DFT results

Compound	System	Functional	Remark	Result
germanium dangling bond with two Si back-bonds and one Ge back-bond near the SiO2/Si0.25Ge0.75(001) interface, Si0.25Ge0.75 relaxed	0.9 Å into the Si0.25Ge0.75 from interface 1, total charge 0, reaction: Ge-H + H′2 → Ge-H′ + HH′	RPBE	one path at one site in one model; the same calculation in HSE06 missed its lab check	initial-state energy E_IS referenced to the isolated neutral passivated dangling bond and H2(g) 0.19 eV; energy of the activated complex (ref. charge-neutral passivated site alone and free H2) 3.14 eV
an O dangling bond (backed by two Hf) near the interface of amorphous HfO2 on monolayer WS2	1.2 Å into the amorphous HfO2 from interface 1, total charge 0, reaction: O-H + H′2 → O-H′ + HH′	HISS	one path at one site in one model; not checked against measurements	initial-state energy E_IS referenced to the isolated neutral passivated dangling bond and H2(g) 0.23 eV; energy of the activated complex (ref. charge-neutral passivated site alone and free H2) 1.60 eV; final-state energy E_FS measured from the neutral passivated site and gas-phase H2 at infinite separation 0.23 eV